First-principles data

We ran ωB97X-D3(BJ) on gaseous WSCl2⁺ (doublet, cation of: dichlorosulfidotungsten) and found that its zero-point vibrational energy is 0.121 eV.